Calculated properties

| Compound | Symmetry | Case | Functional | Remark | Result |
|---|---|---|---|---|---|
| Mo7Ir | Pm-3 | - | r²SCAN | doubtful | density of states within about 0.2 eV of the Fermi level 0.685 states/eV per atom |
| HfCrPt4 | Pmmm | - | optB86b-vdW+SOC | not the ground state | density of states within about 0.2 eV of the Fermi level 0.706 states/eV per atom; largest spin moment on one atom 1.993 μB; largest orbital moment on one atom, in size 0.055 μB |
| Mn2B2Si | Cmmm | (001)-plane biaxial strain: -2.4% | GGA-PBEsol | - | density of states within about 0.2 eV of the Fermi level 0.619 states/eV per atom; energy relative to the unstrained cell 20.48 meV/atom; mean in-plane stress, positive in tension -16.34 GPa |
| AgSnF6 | P-1 | (001)-plane biaxial strain: -1.5% | PBEsol+D3(BJ) | - | density of states within about 0.2 eV of the Fermi level 0.641 states/eV per atom |